DFT results

formula  space group  case  functional  remark  defect concentration for a 10% reduction in lattice thermal conductivity at 300 K [cm⁻³]  defect concentration for a 50% reduction in lattice thermal conductivity at 300 K [cm⁻³]
3C-carborundum  F-43m  molybdenum substitutional on silicon, charge state +2, free-carrier scattering neglected  HSE06 (partly with r2SCAN force constants) + T-matrix and Boltzmann transport  the same calculation in r2SCAN missed its lab check on dopants that give free carriers; the defect's scattering is probably a little low; may not be converged in the phonon mesh; from a small supercell, whose images affect the defect strongly  2.1e+18  4.6e+19